DFT results

DFT (PBEsol) run on CSi2N4 in P21/m finished: lowest optical phonon at the zone centre (negative if imaginary) = -64.06 cm⁻¹, mean electronic relative permittivity = 4.823, long-wavelength refractive index (mean over directions) = 2.196